First-principles data

With r2SCAN, we obtain for Zr₃TlO [Pm3̄m, #221] a magnetization M of 0.39 μ_B/atom.

Calculations on BiAsO4 [I41/a] with r2SCAN yield a ΔE_f of -1.43 eV per atom. When BiAsO4 (phase not stated) is measured, the formation enthalpy is -795.21 kJ/mol (298.15 K).

With r²SCANh, of the electrons alone, at long wavelengths, we obtain for strontium azide [Fddd, #70] a linear birefringence of 0.350 and a n of 1.668.

With r²SCAN+DMFT at 600 K with no U on the anions, paramagnetic, from the conductivity under 0.5 eV, we obtain for HfTiN [Pmn2₁, #31] (double counting: following, bands: r2scan, kelvin: 600, wavelength: 633) a plasma energy ħω_p from σ_1(ω) below 0.5 eV in dynamical mean-field theory of 3.91 eV.

Calculations on a LiRa₃Ti₅Ta₃O₂₁(101) slab [Cmc2₁, #36] with r2SCAN yield a surface energy of 1.02 J/m2.

With r²SCAN+rVV10, we obtain for a TlIn₅S₆(101) slab [P2₁/m, #11] an E_vac − E_VBM of 5.56 eV.

With r2SCAN, we obtain for Pr₃O₄I [Cmcm, #63] a theoretical density of 6.11 g/cm³ and a ΔE vs. competing phases of -9 meV/atom.

With r²SCAN+U+V (U and V by linear response), we obtain for LiV₄O₅F₇ [P1, #1] (element: V) a highest r2SCAN+U+V on-site magnetic moment of 0.81 Bohr magnetons.

Calculations on CuAu6Zn2 [P42/mnm] with r2SCAN yield a theoretical density of 15.85 g/cm³, a ΔE vs. competing phases of 2 meV/atom, a cohesive energy E_c of 3.18 eV per atom and a N(E_F) of 0.27 per eV per atom.

Calculations on Sc₃AlO [Pm3̄m, #221] with r2SCAN yield a magnetization M of 0.00 μ_B/atom.

Calculations on 211 MAX phase Nb₂AlC with r²SCAN, from the Fermi surface yield an average Drude plasma frequency of 4.76 eV.

Calculations on Tl₂GeSe₃ [P1̄, #2] with r2SCAN yield a magnetization M of 0.00 μ_B/atom.